Simulation summary

Ni (space group Fm-3m), vanadium (V, which isn't a vacancy) on Ni's site / GGA-PBEsol / local magnetic moment on the solute atom: -0.5 μB / defect-induced change in total magnetic moment: -4.7 μB
hcp Co, substitutional germanium dopant / RPBE / local magnetic moment on the solute atom: -0.1 μB / defect-induced change in total magnetic moment: -2.9 μB